DFT results

compound, system, method, remark, result
"H-passivated Si(100)-(2×1), each dimer atom bonded to one H", "reaction Si-H* + Si2Cl6 → Si-Si(SiCl3)Cl2* + HCl (ligand exchange on a hydrogen-ended surface; SiCl3 = trichlorosilyl), 1.18 nm² cell", transition-state theory on HSE06-D3(BJ)//r²SCAN+rVV10, not checked against measurements, "common logarithm of the barrier-crossing frequency per free site, in s⁻¹, from the gas at 1 Torr and 100 °C -15.4; common logarithm of the barrier-crossing frequency per free site, in s⁻¹, from the gas at 1 Torr and 200 °C -12.0; common logarithm of the barrier-crossing frequency per free site, in s⁻¹, from the gas at 1 Torr and 300 °C -9.7; common logarithm of the barrier-crossing frequency per free site, in s⁻¹, from the gas at 1 Torr and 400 °C -8.1; common logarithm of the rate constant in s⁻¹ for the adsorbed reactant to cross the barrier at 100 °C -11.4; common logarithm of the rate constant in s⁻¹ for the adsorbed reactant to cross the barrier at 200 °C -6.2"
low-cristobalite SiO2(101) with 4.9 F per nm², "ligand transfer F* + Hacac → acac* + HF, which hands acac to a top Si atom (originally bonded to 3 O and 1 F), 1.63 nm² cell", transition-state theory on r²SCAN+rVV10, this method missed its lab check on barriers; the products lie above the transition state, "log10 of the gas-surface reaction rate per open site in s⁻¹ at 1 Torr and 150 °C, gas phase as the initial state -8.5; log10 of the gas-surface reaction rate per open site in s⁻¹ at 1 Torr and 250 °C, gas phase as the initial state -7.0; log10 of the gas-surface reaction rate per open site in s⁻¹ at 1 Torr and 350 °C, gas phase as the initial state -5.9; lg(k/s⁻¹) at 150 °C, reactant already adsorbed -2.1; lg(k/s⁻¹) at 250 °C, reactant already adsorbed 0.5; lg(k/s⁻¹) at 350 °C, reactant already adsorbed 2.3"